## Ga3AsSe3 (Cm, #8), conduction electrons
HSE06 with spin–orbit coupling results
S at carrier concentration 1e+18 cm⁻³ and T = 900 K: -436 μV K⁻¹
S at carrier concentration 1e+19 cm⁻³ and T = 900 K: -255 μV K⁻¹
S at carrier concentration 1e+20 cm⁻³ and T = 900 K: -151 μV K⁻¹